DFT results

Ti2Mn2Ru (R-3m, #166); r²SCAN (remark: doubtful); net spin moment 0.92 Bohr magnetons per atom
TaW2Ga (P4/mmm, #123); r²SCAN; DOS within ~0.2 eV of E_F 0.632 states/eV per atom; ⟨v_F⟩ 3.618 10⁵ m/s; directionally averaged bare plasma frequency 4.286 eV; intraband plasma energy for polarisation parallel to the basal plane 3.544 eV; c-axis unscreened plasma energy 5.477 eV; directionally averaged resistivity–mean free path product 11.31 10⁻¹⁶ Ω m²